Calculated properties

BaCu2S2 (I4/mmm) by r2SCAN with spin–orbit coupling (remark: The undoped crystal's own electrons and holes change the coefficient by 10 μV/K or more up to 10¹⁸ per cm³ at 600 K and up to 10¹⁹ at 900 K, and the second set's often at heavier doping and lower temperature too. Those values, of which some even have their sign reversed, hang on the gap, and on giving electrons and holes the same relaxation time. r2SCAN usually makes a gap too narrow. HSE06 gives these bands a gap of 1.45 eV) → intrinsic carrier concentration at 600 K 1.2e+17 per cm³, intrinsic carrier concentration at 900 K 2.5e+18 per cm³